{"formula": "β-SrSi2", "sg": "I41/amd", "expt.": "density = 3.51 g/cm³ (α-ThSi2 type, high-pressure high-temperature synthesised form, X-ray diffraction)", "xc": "r2SCAN", "density [g/cc]": 3.49, "decomposition energy ΔE_d (compound minus competing phases) [meV per atom]": 11, "cohesion energy [eV/atom]": 4.12, "electronic DOS g(E_F) [per eV per atom]": 0.28}
{"formula": "hexagonal ZrNb2GeC2", "sg": "#194", "xc": "r2SCAN", "magnetic moment per atom [μB/atom]": 0.00}
{"formula": "KI2O5F", "sg": "Cm", "xc": "r2SCAN", "ε_inf": 3.23}
{"formula": "orthorhombic CuCNO", "sg": "#63", "xc": "r2SCAN+rVV10", "density [g/cc]": 3.53, "decomposition energy ΔE_d (compound minus competing phases) [meV per atom]": 872, "cohesion energy [eV/atom]": 4.53}
{"formula": "rhombohedral Li2ZnTi3O8", "sg": "#160", "xc": "HSE06", "calculated band gap E_g [eV]": 4.08}
{"formula": "NaCdIn2", "sg": "R-3m", "xc": "r2SCAN+rVV10", "density [g/cc]": 6.35, "decomposition energy ΔE_d (compound minus competing phases) [meV per atom]": 63, "cohesion energy [eV/atom]": 2.04, "electronic DOS g(E_F) [per eV per atom]": 0.36}
{"formula": "triclinic BaAl2TeI6", "sg": "#1", "xc": "r2SCAN", "cell volume per atom [Å3/atom]": 44.2}
{"formula": "orthorhombic Li2CaSiO4", "sg": "#26", "xc": "DD-r2SCANH", "bandgap difference (lowest direct − fundamental, DD-r2SCANH) [eV]": 0.15}